Simulation summary

| Crystal | Space group | System | Functional | D_calc [g/cm³] | Volumetric strain with respect to the ideal crystal with an equal number of sites (error bar of at least 0.5 percentage points) [%] |
|---|---|---|---|---|---|
| ruthenium aluminide | Pm-3m | randomly placed interstitial B atoms, c = 6.1/100 per lattice site | PBEsol | 7.78 | 4.7 |